HSE06+SOC run on In0.5625Al0.4375As0.875P0.125/InP on InP(110) finished: conduction band discontinuity ΔEc (positive if higher in the second layer) = -0.194 eV, valence band discontinuity ΔEv (positive if higher in the first layer) = 0.184 eV, theoretical energy gap of the first layer = 1.39 eV, theoretical energy gap of the second layer = 1.38 eV
HSE06+SOC run on In0.25Al0.125Ga0.625As/Al0.875Ga0.125As0.75Sb0.25, coherently strained to (001)-oriented GaAs finished: conduction band discontinuity ΔEc (positive if higher in the second layer) = 0.206 eV, valence band discontinuity ΔEv (positive if higher in the first layer) = 0.0522 eV, theoretical energy gap of the first layer = 1.16 eV, theoretical energy gap of the second layer = 1.41 eV